Calculated properties

At the HSE06 hybrid DFT level, a Si–Si defect pair (Si_As–Si_As) in zinc blende gallium arsenide (charge -1, spin 1/2, about C2v symmetry, nucleus: As with 4 Ga at 2.45 to 2.49 Å, 4.01 Å from the atom with the most spin, mean of 2 alike) (remark: probably depends on the cell's size) shows an arsenic-75 quadrupolar coupling constant CQ of 15.6 MHz, an electric field gradient asymmetry parameter of 0.56, a site spin magnetisation (Voronoi-cell integration) of 0.049 electrons, a s-projected spin magnetization within the atom's PAW sphere of 0.001 electrons and a p-orbital spin population in the atom's PAW sphere of 0.029 electrons.